First-principles data

Compound  Space group  Functional  Remark  Energy of mixing from InGa2Al3P6 and InGa2Al3As6 in the Cm structure [meV/atom]
monoclinic Al3As5Ga2InP  Cm  PW91  doubtful: it includes the strain energy of another functional's geometry  2.592